Simulation summary

With r²SCAN, we obtain for zinc-blende indium monobismuthide a density of states within about 0.2 eV of the Fermi level of 0.049 states/eV per atom.

Calculations on monoclinic CSi3 in C2/m with r2SCAN+rVV10 yield a density of states within about 0.2 eV of the Fermi level of 0.110 states/eV per atom.